DFT results

At the r²SCAN+D3(BJ) level, bismuth on the tin site in HfTaSn$_2$S$_8$ (space group C2/m) (on 1 of 4 sublattice sites) shows an a of 24.40 Å, a unit cell dimension b of 3.603 Å, a cell length c of 6.262 Å, an avg. dopant–NN distance (6 neighbors) of 2.685 Å and a per-atom volume change ΔV/V$_0$ of 1.901 %. According to HSE06 hybrid DFT, the (110) surface of Rh2CoSe6 (space group C2/m) (14.3 Å film) (remark: doubtful: it includes the strain energy of another functional's geometry) has a surface energy of 1.2 J m⁻². At the DFT (PBEsol) level, Zn substituting for Al in InGaAlSb3 (space group Amm2) (1 in 4) shows a D(E) averaged from about 0.4 eV below to about 0.4 eV above E$_F$ of 0.355 states/eV per atom. At the N12 level, Sr$_4$SiGeO$_8$ (space group Cmmm, No. 65) shows a CBM effective mass of 0.47 m0. According to DFT (PBEsol), a (110) slab of triclinic copper tungstate (slab thickness = 6.9 Å) (remark: not the ground state) has a WF of 6.3 eV. At the DFT (PBEsol) level, a (010) slab of barium trisulfide (space group Aea2, No. 41) (slab thickness = 8.6 Å) shows an IP of 4.8 eV. At the HSE06 hybrid DFT level, FeSb2Se4 (space group P-1) (remark: not the ground state) shows a largest local magnetic moment (spin contribution) of 3.508 μB. At the r2SCAN meta-GGA level, the (11-20) surface of Mg4Ag3Sn (space group R-3m) (7.1 Å film) shows a mean NN distance of 2.852 Å, a film thickness (nucleus to nucleus) of 5.313 Å and a shortest interatomic distance d$_{min}$ of 2.774 Å. At the HSE06 hybrid DFT level, the (11-20) surface of Au2InSn (space group R3m) (5.9 Å film) (remark: doubtful) shows a D(E) averaged from about 0.2 eV below to about 0.2 eV above E$_F$ of 0.318 states/eV per atom. At the r2SCAN meta-GGA level, the (110) surface of Sc5SnBi4 (space group I4/m) (13.2 Å film) shows a mean NN distance of 2.912 Å, a film thickness (nucleus to nucleus) of 12.39 Å and a shortest interatomic distance d$_{min}$ of 2.824 Å. According to HSE06 hybrid DFT, AlPtLaSi$_2$ (space group I4mm, No. 107) has a D(E) averaged from about 0.4 eV below to about 0.4 eV above E$_F$ of 0.273 states/eV per atom. According to r²SCAN+D3(BJ), a neutral vacancy on the O sublattice (site 1 of 3) in barium diselenite (space group C2/c, No. 15) (32-atom supercell, elemental reference states) has a defect formation enthalpy ΔH$_f$ of 2.1 eV. According to DFT (PBEsol), Au2CuAgGe8P8 (space group P2) has a D(E) averaged from about 0.4 eV below to about 0.4 eV above E$_F$ of 0.321 states/eV per atom. According to r2SCAN meta-GGA, Ga$_4$Zn$_5$Ca$_2$Sr (space group C2, No. 5) has a formation energy of -0.4 eV per atom. At the r2SCAN meta-GGA level, a (11-20) slab of Ni$_3$Pd$_2$Co$_3$ (space group R3m, No. 160) (slab thickness = 3.8 Å) shows a magnetization M of 1.2 Bohr magnetons per atom. According to HSE06 hybrid DFT, NaKCsI$_3$ (space group C2/m, No. 12) has a theoretical band-gap energy of 4.6 eV.